Calculated properties

compound  space group  system  method  bond distance r_Ge–Te (bond stretched most by the load, compressive strain 0%) [Å]  bond distance r_Ge–Te (bond stretched most by the load, compressive strain 0.8%) [Å]  bond distance r_Ge–Te (bond stretched most by the load, compressive strain 2%) [Å]  bond distance r_Ge–Te (bond stretched most by the load, compressive strain 4%) [Å]  bond distance r_Ge–Te (bond stretched most by the load, compressive strain 6%) [Å]  bond distance r_Ge–Te (bond stretched most by the load, compressive strain 8%) [Å]
GeTe  R3m  polar rhombohedral structure, in compression along [10-10], other stresses relaxed  r²SCAN  3.297  3.297  3.313  3.334  3.363  3.423